Crystal, Space group, Case, Method, Result
Ag2CdGeTeSe3, Cm, "(111) surface, ending in Ag over Se and Cd, from the bulk band edges", hybrid DFT (HSE06), electron affinity 4.9 eV
ThCr2Si2-type BaRh2As2, I4/mmm, "(101) surface, ending in half a plane of Ba over Rh", DFT (r2SCAN), tensile surface stress averaged over directions -0.5 N/m